DFT results

Crystal & Symmetry & Functional & Result \\
\hline
K4La3ScTe8 & R-3m & r²SCAN+rVV10 & volume 36.9 A^3/atom \\
C22H34Al2N2 & P-1 & r²SCAN+rVV10 shifted to the HSE06 gap & threshold energy for direct absorption of 1 per micrometer 3.64 eV; calculated offset of the absorption onset above the band gap 0.03 eV; threshold energy for direct absorption of 10 per micrometer 4.41 eV; absorption coefficient at 589 nm from direct transitions 0.00 per μm; maximum theoretical PV efficiency for a 0.5-micrometer-thick absorber (direct absorption only) 0.7 % \\
magnesium platinum germanide (Mg₂Pt₂Ge) & #15 & r2SCAN & magnesium electric field gradient (V_zz) -1.35 ×10²¹ V/m²; EFG asymmetry parameter η at the Mg site 0.63; Mg quadrupolar coupling constant C_Q (absolute value) 6.47 MHz; highest zero-field quadrupole resonance frequency of the Mg nuclei 1.82 MHz; germanium electric field gradient (V_zz) -6.69 ×10²¹ V/m²; EFG asymmetry parameter η at the Ge site 0.48 \\
Mg-Ni-Ir-In compound Mg₄NiIrIn₂ & #187 & r2SCAN & colour parameter L* 79; a* 2; b* coordinate in CIELAB colour space 3; CIELAB chroma C* 4 \\